## Ni<sub>2</sub>F<sub>7</sub> (#74)
r2SCAN+U results
volumetric mass density: 3.82 g/cm3
energy above the lowest-energy combination of other phases: 63 meV/atom
DOS(E<sub>F</sub>): 0.55 per eV per atom

## Au2InGa3 (Pn-3m)
DFT-r2SCAN results
total magnetic moment per atom: 0.00 μB per atom